Calculated properties

With r²SCAN, we obtain for Sc₃Ni₄As₄ (Pm) a first-neighbor distance r(Ni–As) of 2.32 angstrom, a first-neighbor distance r(Sc–As) of 2.68 angstrom and a first-neighbor distance r(Sc–Ni) of 2.70 angstrom.